Simulation summary

Q: What does r2SCAN give for an In atom (bonded to 5 O; 3.79 Å from the defect) at interstitial H (charge -1; as H on metal; nearest metals Zn at 1.6 Å, In at 2.0 Å, Zn at 2.4 Å, Zn at 2.7 Å and Zn at 3.1 Å) in amorphous In-Zn oxide (In:Zn = 1:1) (remark: not checked against measurements; a learned potential made the glass; usually not the lowest form at this charge; includes a lasting rearrangement of the glass; without the cell's charged background, about 0.2 eV higher per unit of positive charge; with the core hole its sign may differ)?
A: The initial-state In 1s core-level shift (CLS) from the mean In binding energy in the defect-free film is 0.16 eV and the initial-state indium 1s core-electron binding energy minus that of the same atom without the defect is 0.00 eV.

Q: What does RPBE give for ordered Os-for-W substitution (1 per 16 W sites) in W (Im-3m) (W15Os cell in Pm-3m, no net charge)?
A: The mean lattice parameter ⟨a⟩ (host-cell basis) is 3.189 angstrom.